First-principles data

LAK on r2SCAN geometries run on amorphous indium gallium zinc oxide with an atomic ratio of In:Ga:Zn = 4:1:1, O atom (bonded to 4 In and 1 Ga at 2.09 to 2.54 Å), quenched, defect-free, sample ID 5 (remark: such values missed their lab check; a learned potential made the glass) finished: ¹⁷O C_Q = -2.03 MHz
r2SCAN with semicore states run on amorphous Ga-Zn oxide (Ga:Zn = 2:1), O atom (bonded to 3 Ga at 1.81 to 1.95 Å), defect-free, quenched sample 3 (remark: such values missed their lab check; a learned potential made the glass) finished: ¹⁷O C_Q = 3.99 MHz
HSE06 on r2SCAN geometries run on amorphous In-Ga oxide (In:Ga = 1:2), O atom (bonded to 3 Ga; 3.99 Å from the defect) at an O vacancy (charge 0; the missing O was bonded to 3 In and 1 Ga; nearest metals In at 1.7 Å, Ga at 2.1 Å, In at 2.3 Å, In at 2.4 Å and Ga at 3.0 Å) (remark: such values missed their lab check; a learned potential made the glass) finished: ¹⁷O C_Q = 5.29 MHz
r2SCAN with semicore states run on amorphous indium gallium zinc oxide with an atomic ratio of In:Ga:Zn = 3:2:1, O atom (bonded to 2 In and 1 Ga at 1.80 to 2.09 Å), quenched, defect-free, sample ID 8 (remark: such values missed their lab check; a learned potential made the glass) finished: ¹⁷O C_Q = 4.16 MHz
LAK on r2SCAN geometries run on amorphous indium gallium zinc oxide with an atomic ratio of In:Ga:Zn = 10:1:1, O atom (bonded to 3 In; 2.97 Å from the defect) at interstitial H (charge -1; as H on metal; nearest metals In at 1.8 Å, Ga at 2.3 Å, In at 2.9 Å, In at 2.9 Å and In at 3.7 Å) (remark: such values missed their lab check; a learned potential made the glass; usually not the lowest form at this charge) finished: ¹⁷O C_Q = 3.96 MHz
r2SCAN run on a-InGaZnO4 (cooling rate 3 K/ps), O atom (bonded to 1 In, 1 Ga and 1 Zn; 2.57 Å from the defect) at an O vacancy holding one H (charge -1; as H on metal; the missing O was bonded to 2 In and 2 Zn; nearest metals In at 1.7 Å, Zn at 1.9 Å, In at 2.1 Å, Zn at 2.4 Å and Ga at 3.4 Å) (remark: such values missed their lab check; a learned potential made the glass; it may ionize in a larger cell; metals trap two of the electrons, and in HSE06 such forms are almost never as stable as charge +1) finished: ¹⁷O C_Q = 4.45 MHz, asymmetry parameter of the nuclear quadrupole interaction = 0.42
HSE06 on r2SCAN geometries run on amorphous Ga2O3, O atom (of a hydroxyl; neighbours Ga at 1.96 Å (which has 5 O), Ga at 2.05 Å (6 O), Ga at 2.14 Å (5 O); H at 0.992 Å; 0.99 Å from the defect) at interstitial H (charge +1; as a hydroxyl; nearest metals Ga at 2.4 Å, Ga at 2.4 Å, Ga at 2.5 Å, Ga at 2.5 Å and Ga at 2.6 Å) (remark: such values missed their lab check; a learned potential made the glass) finished: ¹⁷O C_Q = -4.21 MHz, asymmetry parameter of the nuclear quadrupole interaction = 0.55
LAK on r2SCAN geometries run on a-In-Zn-O (cation ratio In:Zn = 5:1), O atom (bonded to 3 In and 1 Zn; 3.46 Å from the defect) at interstitial H (charge -1; as H on metal; nearest metals In at 1.9 Å, In at 2.0 Å, Zn at 2.7 Å, In at 3.2 Å and In at 3.4 Å) (remark: such values missed their lab check; a learned potential made the glass; usually not the lowest form at this charge) finished: ¹⁷O C_Q = 2.86 MHz
HSE06 on r2SCAN geometries run on amorphous Ga-Zn oxide (Ga:Zn = 5:1), O atom (bonded to 2 Ga and 2 Zn; 3.27 Å from the defect) at an O vacancy with one H 2.1 Å away (charge -1; as H on metal; the missing O was bonded to 3 Ga; the metals nearest to the vacant site are Ga at 1.5 Å, Ga at 1.7 Å, Ga at 2.5 Å, Ga at 3.5 Å and Zn at 3.5 Å) (remark: such values missed their lab check; a learned potential made the glass; metals trap two of the electrons) finished: ¹⁷O C_Q = -4.74 MHz
LAK on r2SCAN geometries run on amorphous indium gallium zinc oxide with an atomic ratio of In:Ga:Zn = 1:4:1, O atom (bonded to 1 Ga and 2 Zn at 1.82 to 2.01 Å), quenched, defect-free, sample ID 3 (remark: such values missed their lab check; a learned potential made the glass) finished: ¹⁷O C_Q = -3.14 MHz
LAK on r2SCAN geometries run on a-In-Ga-O (cation ratio In:Ga = 3:1), O atom (bonded to 4 In at 2.14 to 2.25 Å), quenched, defect-free, sample ID 5 (remark: such values missed their lab check; a learned potential made the glass) finished: ¹⁷O C_Q = -1.46 MHz
r2SCAN with semicore states run on a-In-Ga-O (cation ratio In:Ga = 2:1), O atom (bonded to 3 In and 1 Ga at 1.86 to 2.56 Å), quenched, defect-free, sample ID 3 (remark: such values missed their lab check; a learned potential made the glass) finished: ¹⁷O C_Q = 4.19 MHz
LAK on r2SCAN geometries run on a-In-Zn-O (cation ratio In:Zn = 2:1), O atom (bonded to 3 In and 1 Zn; 2.97 Å from the defect) at two interstitial H from a split H2 (charge 0; as one H on metal and a hydroxyl; the metals nearest to either H are Zn at 1.8 Å, In at 2.0 Å, Zn at 2.5 Å, In at 2.6 Å and In at 2.6 Å) (remark: such values missed their lab check; a learned potential made the glass) finished: ¹⁷O C_Q = -2.14 MHz
HSE06 on r2SCAN geometries run on amorphous In-Ga-Zn oxide (In:Ga:Zn = 2:3:1), O atom (bonded to 3 In and 1 Zn; 3.14 Å from the defect) at an O vacancy (charge +2; the missing O was bonded to 4 In; nearest metals In at 2.2 Å, In at 2.4 Å, In at 2.6 Å, Ga at 2.7 Å and In at 2.8 Å) (remark: such values missed their lab check; a learned potential made the glass) finished: ¹⁷O C_Q = -1.85 MHz
LAK on r2SCAN geometries run on amorphous indium gallium zinc oxide with an atomic ratio of In:Ga:Zn = 1:3:6, O atom (bonded to 4 Zn; 3.28 Å from the defect) at an O vacancy with one H 2.4 Å away (charge -1; as H on metal; the missing O was bonded to 2 In, 1 Ga and 1 Zn; the metals nearest to the vacant site are In at 1.7 Å, Ga at 1.9 Å, Zn at 2.3 Å, In at 2.6 Å and Zn at 3.4 Å) (remark: such values missed their lab check; a learned potential made the glass; it may ionize in a larger cell; metals trap two of the electrons, and in HSE06 such forms are almost never as stable as charge +1) finished: ¹⁷O C_Q = -1.71 MHz
LAK on r2SCAN geometries run on a-In-Ga-O (cation ratio In:Ga = 1:5), O atom (bonded to 1 In and 2 Ga at 1.81 to 2.12 Å), quenched, defect-free, sample ID 7 (remark: such values missed their lab check; a learned potential made the glass) finished: ¹⁷O C_Q = 4.58 MHz
HSE06 on r2SCAN geometries run on amorphous In-Zn oxide (In:Zn = 1:5), O atom (bonded to 2 In and 2 Zn; 2.95 Å from the defect) at an O vacancy (charge +2; the missing O was bonded to 2 In and 2 Zn; nearest metals Zn at 2.0 Å, In at 2.4 Å, Zn at 2.6 Å, In at 2.9 Å and Zn at 3.3 Å) (remark: such values missed their lab check; a learned potential made the glass) finished: ¹⁷O C_Q = 1.97 MHz
LAK on r2SCAN geometries run on a-In-Zn-O (cation ratio In:Zn = 1:2), O atom (bonded to 4 Zn at 1.96 to 2.09 Å), quenched, defect-free, sample ID 5 (remark: such values missed their lab check; a learned potential made the glass) finished: ¹⁷O C_Q = 2.03 MHz
HSE06 on r2SCAN geometries run on a-Ga-Zn-O (cation ratio Ga:Zn = 1:5), O atom (bonded to 1 Ga and 3 Zn; 2.82 Å from the defect) at interstitial H (charge -1; as H on metal; nearest metals Zn at 1.6 Å, Zn at 1.7 Å, Zn at 2.5 Å, Zn at 3.0 Å and Ga at 3.0 Å) (remark: such values missed their lab check; a learned potential made the glass; usually not the lowest form at this charge; includes a lasting rearrangement of the glass) finished: ¹⁷O C_Q = 2.92 MHz
LAK on r2SCAN geometries run on a-Ga-Zn-O (cation ratio Ga:Zn = 1:1), O atom (bonded to 1 Ga and 3 Zn; 2.93 Å from the defect) at interstitial H (charge -1; as H on metal; nearest metals Zn at 1.6 Å, Ga at 1.8 Å, Zn at 2.4 Å, Ga at 3.0 Å and Zn at 3.1 Å) (remark: such values missed their lab check; a learned potential made the glass; usually not the lowest form at this charge) finished: ¹⁷O C_Q = -2.58 MHz
r2SCAN with semicore states run on a-Ga-Zn-O (cation ratio Ga:Zn = 1:2), O atom (bonded to 1 Ga and 2 Zn at 1.81 to 1.96 Å), quenched, defect-free, sample ID 3 (remark: such values missed their lab check; a learned potential made the glass) finished: ¹⁷O C_Q = 4.33 MHz
r2SCAN with semicore states run on amorphous indium gallium zinc oxide with an atomic ratio of In:Ga:Zn = 2:1:3, O atom (bonded to 1 Ga and 2 Zn at 1.78 to 1.97 Å), quenched, defect-free, sample ID 7 (remark: such values missed their lab check; a learned potential made the glass) finished: ¹⁷O C_Q = 5.20 MHz
LAK on r2SCAN geometries run on amorphous In-Ga-Zn oxide (In:Ga:Zn = 3:1:1), O atom (bonded to 1 In, 2 Ga and 1 Zn at 1.86 to 2.50 Å), defect-free, quenched sample 8 (remark: such values missed their lab check; a learned potential made the glass) finished: ¹⁷O C_Q = 2.67 MHz
LAK on r2SCAN geometries run on a-In-Zn-O (cation ratio In:Zn = 1:1), O atom (bonded to 1 In and 2 Zn; 3.26 Å from the defect) at an O vacancy with one H 4.1 Å away (charge -1; as H on metal; the missing O was bonded to 2 In and 2 Zn; the metals nearest to the vacant site are Zn at 1.6 Å, In at 1.8 Å, In at 2.5 Å, In at 3.1 Å and Zn at 3.3 Å) (remark: such values missed their lab check; a learned potential made the glass; metals trap two of the electrons, and in HSE06 such forms are almost never as stable as charge +1) finished: ¹⁷O C_Q = 4.46 MHz
r2SCAN with semicore states run on amorphous indium gallium zinc oxide with an atomic ratio of In:Ga:Zn = 2:1:2, O atom (bonded to 1 In and 2 Ga at 1.86 to 2.08 Å), quenched, defect-free, sample ID 6 (remark: such values missed their lab check; a learned potential made the glass) finished: ¹⁷O C_Q = 5.58 MHz
LAK on r2SCAN geometries run on amorphous indium gallium zinc oxide with an atomic ratio of In:Ga:Zn = 1:3:2, O atom (bonded to 1 In and 2 Ga; 3.55 Å from the defect) at an O vacancy (charge +2; the missing O was bonded to 3 Ga; nearest metals Ga at 1.9 Å, Ga at 2.1 Å, Ga at 2.4 Å, Ga at 3.3 Å and Ga at 3.3 Å) (remark: such values missed their lab check; a learned potential made the glass; includes a lasting rearrangement of the glass) finished: ¹⁷O C_Q = 4.64 MHz
LAK on r2SCAN geometries run on amorphous indium gallium zinc oxide with an atomic ratio of In:Ga:Zn = 1:1:2, O atom (bonded to 2 Ga and 1 Zn; 3.50 Å from the defect) at an O vacancy with one H 4.8 Å away (charge -1; as H on metal; the missing O was bonded to 1 In and 2 Zn; the metals nearest to the vacant site are In at 1.4 Å, Zn at 2.0 Å, Zn at 2.5 Å, Zn at 3.1 Å and Zn at 3.3 Å) (remark: such values missed their lab check; a learned potential made the glass; metals trap two of the electrons, and in HSE06 such forms are almost never as stable as charge +1) finished: ¹⁷O C_Q = 4.21 MHz
r2SCAN run on a-In-Ga-O (cation ratio In:Ga = 1:1), O atom (bonded to 1 In and 2 Ga; 3.14 Å from the defect) at an O vacancy holding one H (charge +1; as H on metal; the missing O was bonded to 1 In and 2 Ga; nearest metals Ga at 1.9 Å, In at 2.3 Å, Ga at 2.8 Å, In at 3.5 Å and In at 3.6 Å) (remark: such values missed their lab check; a learned potential made the glass) finished: ¹⁷O C_Q = -5.75 MHz, asymmetry parameter of the nuclear quadrupole interaction = 0.73